DFT results

We ran HSE06 on In2AlGaTe6 (P1) and found that its electron effective mass is 0.33 m_0.

We ran PBEsol on HgSc2Se4 (P-42m) and found that its electron effective mass is 0.19 m_0.